Calculated properties

| Crystal | Case | Method | Remark | Impurity segregation energy with respect to the substitutional position in bulk Mo (negative = attractive) [eV] |
|---|---|---|---|---|
| Y solute at the Σ9(221)[1-10] STGB in bcc Mo | solute swapped for a Mo atom 2.3 Å from the plane of the boundary, one per 0.89 nm² of boundary area | r²SCAN | this method missed its lab check | -0.94 |